Calculated properties

CaZnO2 (P-6m2) was studied in PBEsol, where its hole effective mass (harmonic mean over directions) equals 1.122 m₀, its G_VRH equals 35.73 GPa, its isotropic Young's modulus in the Voigt–Reuss–Hill (VRH) scheme equals 96.87 GPa, its C11 equals 143.3 GPa and its C12 equals 114.9 GPa.